DFT results

Formula, System, Functional, Remark, Result
bare (100) face of TiN, "reaction MoCl5 → MoCl4* + Cl* at a full inhibitor layer of CF3C2H4SH (bound by CF3C2H4SH → C3H4SF3* + ½ H2; 5.6 per nm²), less one molecule per cell,, 10 Pa gas pressure, 1.78 nm² cell", transition-state theory on rev-vdW-DF2//r2SCAN+rVV10, not checked against measurements; its electronic state is in doubt; with estimated vibrations, "activation energy for reaction out of the adsorbed state from the Arrhenius equation at 400 °C 1.58 eV; base-10 logarithm of the unimolecular rate constant from the adsorbed state in s⁻¹ at 400 °C -1.0; log10 of the one-way (forward) rate per site in s⁻¹ at 400 °C, with no reverse reaction -11.8"
clean (110) surface of tungsten, "reaction [C4H9S]* + Mo(NMe2)4 → NMe2* + [C4H9S]Mo(NMe2)3 (Mo(NMe2)4 = tetrakis(dimethylamido)molybdenum) at a full inhibitor layer of butanethiol (bound by BuSH → C4H9S* + ½ H2; 6.1 per nm²), 10 Pa gas pressure, 1.48 nm² cell", transition-state theory on rev-vdW-DF2//r2SCAN+rVV10, "not checked against measurements; a structure isn't fully relaxed; an inhibitor lifts off the surface, over an unknown barrier; from a constrained structure, not a true saddle; its electronic state is in doubt; with estimated vibrations", base-10 logarithm of the unimolecular rate constant from the adsorbed state in s⁻¹ at 250 °C -70.2